r2SCAN+rVV10 run on a-C₇₈H₂₂ (density 1.914 g/cm³) (remark: a learned potential made the glass) finished: isochoric specific heat capacity from harmonic phonons at 100 K = 0.181 kJ/(kg K), isochoric specific heat capacity from harmonic phonons at 150 K = 0.344 kJ/(kg K), isochoric specific heat capacity from harmonic phonons at 200 K = 0.521 kJ/(kg K), isochoric specific heat capacity from harmonic phonons at 250 K = 0.703 kJ/(kg K), isochoric specific heat capacity from harmonic phonons at room temperature = 0.880 kJ/(kg K), isochoric specific heat capacity from harmonic phonons at 400 K = 1.20 kJ/(kg K)
r2SCAN meta-GGA run on amorphous Ta65Ir21Si14 (remark: a learned potential made the glass) finished: isochoric specific heat capacity from harmonic phonons at 500 K = 0.151 kJ/(kg K), isochoric specific heat capacity from harmonic phonons at 600 K = 0.152 kJ/(kg K)
r2SCAN meta-GGA run on amorphous Ni83P11Zr6 (remark: a learned potential made the glass; some cells are partly ordered) finished: isochoric specific heat capacity from harmonic phonons at 500 K = 0.417 kJ/(kg K), isochoric specific heat capacity from harmonic phonons at 600 K = 0.421 kJ/(kg K)
r2SCAN+rVV10 run on amorphous 69SnO₂·31ZnO (remark: a learned potential made the glass) finished: isochoric specific heat capacity from harmonic phonons at 500 K = 0.466 kJ/(kg K), isochoric specific heat capacity from harmonic phonons at 600 K = 0.481 kJ/(kg K)